Computed values

Crystal & Space group & Case & Method & Remark & Result \\
\hline
Ca$_3$MgS$_3$O & Amm2, #38 & - & mBJ & - & hole mass (harmonic mean over directions) 0.879 m_e \\
Zr$_4$Ta$_2$Si$_3$C$_2$ & C2, #5 & - & DFT (LDA) & - & density of states within about 0.4 eV of the Fermi level 0.425 states/eV per atom \\
VAu3 & Pmmn & Ta substituting for V, 1 in 8 & TM & - & density of states within about 0.4 eV of the Fermi level 0.732 states/eV per atom; spin polarisation near the Fermi level 11.32 %; net spin moment of the cell 2.042 μB; largest spin moment on one atom 2.087 μB \\
AuInTe$_2$ & Pccm, #49 & - & TASK & - & hole mass (harmonic mean over directions) 0.449 m_e \\
WMnNi$_2$ & I4/mmm, #139 & - & PET-OMat-S (machine-learned potential) & - & volume 12.1 Å³/atom \\
CoPt$_4$ & - & thin (10$\bar{1}$1)-oriented layer, ~7 Å slab cut parallel to the {733} planes of the cubic parent structure & DFT (LDA) & - & work function 5.90 eV \\
Al$_6$N$_2$P$_3$As & Cm, #8 & oxygen on the nitrogen site (O$_{N}$) (site 1 of 2), 1 in every 6 substituted & HISS & doubtful & calculated widest gap near the Fermi level 0.872 eV \\
TaRuO$_4$ & I4$_1$md, #109 & - & r2SCAN+rVV10 & - & density of states within about 0.4 eV of the Fermi level 0.223 states/eV per atom; spin polarisation near the Fermi level -40.15 %; largest spin moment on one atom 0.662 μB \\
Ca2Zn3Al & Cm & (010) surface, 4.5 Å film & DFT-PBEsol & - & density of states within about 0.2 eV of the Fermi level 0.713 states/eV per atom \\
Hf$_2$TiC$_2$ & C2/m, #12 & (001) surface, t$_{film}$ = 11.7 Å & DFT-HSE06 & doubtful: it includes the strain energy of another functional's geometry & surface energy 2.19 J/m2 \\
n = 2 Ruddlesden–Popper Sr$_3$Ti$_2$O$_7$ & - & iridium on the strontium site (Ir$_{Sr}$) (9-fold site), 1 in every 12 substituted & DFT-HSE06 & doubtful: the result may have an error that comes from the set-up or the analysis & mean distance from the doped site to its 9 nearest neighbours 2.722 Å \\
LaNb$_2$O$_6$ & C2/m, #12 & (110) surface, t$_{film}$ = 11.0 Å & DFT-HSE06 & doubtful: it includes the strain energy of another functional's geometry & surface energy 0.64 J/m2 \\